First-principles data

- AgCuAl2O4 (P-6m2, hexagonal), at 9 GPa: PBEsol (remark: doubtful) calculated electronic band gap 1.3 eV
- ZnWO4 (P2/c, monoclinic): LDA calculated electronic band gap 2.7 eV
- SiGe (Pm), +1.6% uniaxial strain along [010]: GW (G0W0 from PBE) calculated electronic band gap 0.6 eV [measured: Si0.5Ge0.5 (alloy, amorphous): optical gap 1.45 eV (film, hydrogenated a-Si,Ge:H, about 50 at.% Ge, glow discharge, Tauc plot)]
- MgZnSe2 (Pmc21): HSE06@PBE calculated electronic band gap 2.7 eV
- Ruddlesden-Popper Sr2ZrO4 (I4/mmm, tetragonal), at 4 GPa: PBE calculated electronic band gap 3.2 eV
- HfSnS3Se (Cm, monoclinic), +2% biaxial strain in the (001) plane: PBE calculated electronic band gap 0.0 eV
- Al2TaNbO8 (C222, orthorhombic), at 3 GPa: HSE06@PBE calculated electronic band gap 3.8 eV
- SiO2 (Fd-3m, cubic), +2% biaxial strain in the (110) plane: GW (G0W0 from PBE) calculated electronic band gap 8.3 eV [measured: unstrained SiO2 (amorphous, fused silica): band gap 9.0 eV (298 K)]
- TiGeO4 (P-42_1m, tetragonal), -0.75% biaxial strain in the (001) plane: PBE calculated electronic band gap 1.4 eV
- Pb2ZrTiO6 (P4/mmm), on the lattice of Ba2ZrTiO6: PBEsol0 calculated electronic band gap 3.6 eV
- W2MoSi6 (C222, orthorhombic), -1.5% uniaxial strain along [001]: optB88-vdW calculated electronic band gap 0.0 eV
- ZnHgS2 (P-4m2, tetragonal), +1.5% uniaxial strain along [100]: HSE06 calculated electronic band gap 1.6 eV